Computed values

With r²SCAN, we obtain for Si substituting for Al at the Σ5 (310)[001] symmetric tilt grain boundary in CsCl-type RuAl (3.55 solute atoms per nm²) a nearest-neighbour Si–Ru spacing (minimum) of 2.33 Å, a nearest-neighbour Si–Al spacing (minimum) of 2.78 Å and an additional expansion perpendicular to the boundary plane vs. the clean boundary of -0.06 Å.
Calculations on Si at the (11-24)[1-100] symmetric tilt grain boundary in hcp Ru (interstitial, 1.55 solute atoms per nm²) with r²SCAN yield a nearest-neighbour Si–Ru spacing (minimum) of 2.28 Å, a QTAIM (Bader) atomic charge of the Si solute of 0.95 e and an additional expansion perpendicular to the boundary plane vs. the clean boundary of 0.14 Å.